Calculated properties

| Compound | System | Functional | Remark | Energy difference from the polar Pca2_1 film, E − E_film(Pca2_1) [meV per formula unit] |
|---|---|---|---|---|
| t-HfO₂ (P42/nmc) | clamped to the polar phase's (101) plane at -2% biaxial strain, in its own lowest orientation | r2SCAN | the same calculation in r2SCAN+rVV10 missed its lab check | 83.8 |